{"compound": "4H-SiC", "system": "nearest-neighbor Be(Si)–Hᵢ pair, 4H polytype, charge 0, spin 1/2, on the quasi-cubic site of Si, about C1 symmetry, nucleus: Si with 4 C at 1.87 to 1.90 Å, 1.87 Å from the atom with the most spin", "method": "PBEsol on HSE06 geometries", "remark": "the isotropic part lacks core polarization", "isotropic hyperfine constant a(²⁹Si) [MHz]": 7.45, "²⁹Si dipolar hyperfine coupling T (A∥ = a_iso + 2T) [MHz]": -0.59}
{"compound": "second transition state for cleavage of the Si-N bond in the silicon nitride cluster model SiF₃-N(SiH₃)₂ by aqueous HF₂⁻", "system": "2 further explicit waters, etchant at 1 mol/L, associative path; at this point: Si-F forms and H transfer", "method": "B3LYP-D4/C-PCM", "d(Si–N) for the bond to the leaving group [Å]": 1.777, "imaginary frequency magnitude [cm-1]": 154, "bond-forming Si–F distance [Å]": 2.194, "angle of the bond being formed to the leaving-group bond [degrees]": 179}
{"compound": "interstitial H near the interface of Al2O3 on In-terminated InP(001)", "system": "0.3 Å into the InP from interface 2, the lower cation-terminated (001) face of InP against Al2O3, bonded to 1 O at charge +1, bonded to 1 O at charge -1, Fermi level at the VBM of InP, against H2 molecules", "method": "r2SCAN", "remark": "one site in one model; includes a wider rearrangement of the stack; the H stays a proton, with its electrons on the stack's own atoms; not checked against measurements", "formation energy, charge state 0 [eV]": 0.08}
{"compound": "OH-covered amorphous HfO₂ (6.7 nm⁻²) whose OH was then replaced by F at 3.3 nm⁻²", "system": "recoil ejection of F from the surface, 1.19 nm² slab at 0 K, F launched at 9.932 eV along the outward normal from 1.93 Å below the top atom, 2 bonds to substrate Hf, single run", "method": "r2SCAN molecular dynamics", "remark": "the fragment may still share charge with the slab where its flight was stopped; a learned potential made the glass", "restoring force on the fluorine atom at t = 5.42 fs [eV/Å]": 2.04, "restoring force on the fluorine atom at t = 11.14 fs [eV/Å]": 3.35, "restoring force on the fluorine atom at t = 16.38 fs [eV/Å]": 3.36, "restoring force on the fluorine atom at t = 23.51 fs [eV/Å]": 2.48, "restoring force on the fluorine atom at t = 31.67 fs [eV/Å]": 1.68, "restoring force on the fluorine atom at t = 39.13 fs [eV/Å]": 1.29}